First-principles data

According to r2SCAN+rVV10, BiRuTaO7 (space group No. 1) (spin-restricted) has a D_calc of 8.06 g/cm^3, a cohesive energy E_c of 5.52 eV atom⁻¹ and a total DOS at the Fermi energy of 0.496 per eV per atom. At the DFT-PBEsol level, MgVMo3N6 (space group No. 182) shows a D_calc of 6.86 g/cm^3, a ΔE vs. competing phases of 38 meV atom⁻¹ and a total DOS at the Fermi energy of 0.45 per eV per atom. According to DFT-r2SCAN, HgTeO2F2 (space group Cmcm) has a total magnetic moment per atom of 0.00 μ_B/atom. According to r2SCAN+rVV10, CsCuPoTe2Se (space group No. 19) has a D_calc of 6.09 g/cm^3 and a cohesive energy E_c of 2.96 eV atom⁻¹. According to DFT-r2SCAN, CoPdGe (space group No. 62) has a shear modulus G of 54 GPa and a Young's modulus (Y) of 147 GPa. At the DFT-r2SCAN level, CuScCr4S8 (space group No. 216) shows a maximum local magnetic moment of 2.80 Bohr magnetons, a μ_0M of 0.54 T and an E(lowest non-FM order) − E(FM) of 6 meV per magnetic atom. According to DFT-r2SCAN, Fe6CoPt (space group No. 166) has a maximum local magnetic moment of 3.05 Bohr magnetons, a μ_0M of 2.29 T, a magnitude of the spin polarisation P at the Fermi energy of 31 % and an E(lowest non-FM order) − E(FM) of 103 meV per magnetic atom. According to DFT-r2SCAN, Ba2C3 (space group No. 12) has a total magnetic moment per atom of 0.00 μ_B/atom.